[optB88-vdW//r²SCAN+rVV10] bare tungsten(110), dichlorobis(cyclopentadienyl)hafnium adsorbed on a full inhibitor layer of acetic acid (bound by AcOH → C2H3O2* + ½ H2; 7.4 per nm²), less one molecule per cell,, in-plane cell area 1.48 nm² (remark: not checked against measurements): molecular ΔE_ads (negative for binding) = -0.56 eV
[optB88-vdW//r²SCAN+rVV10] NH₂/NH-terminated amorphous Si₃N₄ (4.3 NH₂/nm², 4.3 NH/nm²), tricarbonyl(cycloheptatriene)molybdenum adsorbed on a full inhibitor layer of acetic acid (bound by AcOH + NH2* → C2H3O2* + NH3; 4.3 per nm²), less one molecule per cell,, in-plane cell area 1.16 nm² (remark: not checked against measurements; one patch of a glass that a learned potential made; the slab has a lower form): molecular ΔE_ads (negative for binding) = -1.06 eV
[r²SCAN+rVV10] bare ruthenium(0001), trichloro(cyclopentadienyl)hafnium adsorbed on a full inhibitor layer of bis(dimethylamino)dimethylsilane (bound by SiMe2(NMe2)2 → SiC6H17N2* + ½ H2; 1.9 per nm²), in-plane cell area 1.57 nm² (remark: not checked against measurements): molecular ΔE_ads (negative for binding) = -0.60 eV
[r²SCAN+rVV10] bare Cu(100), MoF6 adsorbed, 1.01 nm² cell: molecular ΔE_ads (negative for binding) = -1.97 eV
[optB88-vdW//r²SCAN+rVV10] amorphous TiO₂ with 4.1×10¹⁴ OH/cm², bis(ethylcyclopentadienyl)ruthenium adsorbed on a full inhibitor layer of butanethiol (bound by BuSH + OH* → C4H9S* + H2O; 2.7 per nm²), in-plane cell area 1.46 nm² (remark: not checked against measurements; one patch of a glass that a learned potential made): molecular ΔE_ads (negative for binding) = -1.15 eV
[r²SCAN+rVV10] monoclinic ZrO₂(1̄11), hydroxylated (4.5 bridging OH per nm²), H2O adsorbed on a full inhibitor layer of 3-hexyne (bound by hexyne + H* → C6H11*; 3.0 per nm²), in-plane cell area 1.33 nm² (remark: this method missed its lab check on layers' densities and losses): molecular ΔE_ads (negative for binding) = -1.25 eV
[HSE06-D3(BJ)//r²SCAN+rVV10] amorphous HfO2 with 6.7 OH per nm², H2O adsorbed on a full inhibitor layer of butylphosphonic acid (bound by BuPO3H2 + OH* → PC4H10O3* + H2O; 3.3 per nm²), 1.19 nm² cell (remark: r2SCAN+rVV10 missed its lab check on layers' densities and losses; includes a rearrangement of the surface; one patch of a glass that a learned potential made): molecular ΔE_ads (negative for binding) = -0.76 eV
[r²SCAN+rVV10] amorphous Al₂O₃ with 7.2×10¹⁴ OH/cm², tricarbonyl(trimethylenemethane)ruthenium adsorbed on a full inhibitor layer of acetic acid (bound by AcOH + OH* → C2H3O2* + H2O; 5.4 per nm²), less one molecule per cell,, in-plane cell area 1.11 nm² (remark: not checked against measurements; one patch of a glass that a learned potential made; the reference layer relaxed to a lower form; the slab has a lower form): molecular ΔE_ads (negative for binding) = -0.57 eV
[RPBE//r²SCAN+rVV10] bare Mo(110), methoxytrimethylsilane adsorbed, 1.12 nm² cell (remark: not checked against measurements): molecular ΔE_ads (negative for binding) = 0.41 eV
[rev-vdW-DF2//r²SCAN+rVV10] bare TiN(100), 2,2,6,6-tetramethyl-3,5-heptanedione (enol) adsorbed, 1.78 nm² cell (remark: not checked against measurements): molecular ΔE_ads (negative for binding) = -1.81 eV
[r²SCAN+rVV10] methylated amorphous SiO2 (a model of SiOCH), with 2.8 Si-CH3 and 1.4 OH per nm², bis(cyclopentadienyl)cobalt adsorbed on a full inhibitor layer of acetic acid (bound by AcOH + OH* → C2H3O2* + H2O; 0.7 per nm²), 1.45 nm² cell (remark: not checked against measurements; one patch of a glass that a learned potential made; the slab may have a lower form): molecular ΔE_ads (negative for binding) = -0.59 eV
[r²SCAN+rVV10] Cu₂O(100) with 5.6 bridging OH/nm² (model of native copper oxide), tricarbonyl(trimethylenemethane)ruthenium adsorbed on a full inhibitor layer of ethanol (bound by EtOH + OH* → C2H5O* + H2O; 5.6 per nm²), less one molecule per cell,, in-plane cell area 1.43 nm² (remark: not checked against measurements): molecular ΔE_ads (negative for binding) = -0.64 eV
[RPBE//r²SCAN+rVV10] bare Pt(111), dimethylbis(methylcyclopentadienyl)hafnium adsorbed, 1.07 nm² cell (remark: not checked against measurements; a lower, reacted state exists; its electronic state is in doubt): molecular ΔE_ads (negative for binding) = 0.89 eV
[RPBE//r²SCAN+rVV10] unpassivated (010)-oriented NiSi (Pnma axes, with b the smallest lattice constant), butanethiol adsorbed, in-plane cell area 1.13 nm² (remark: not checked against measurements; the slab has a lower form): molecular ΔE_ads (negative for binding) = -0.12 eV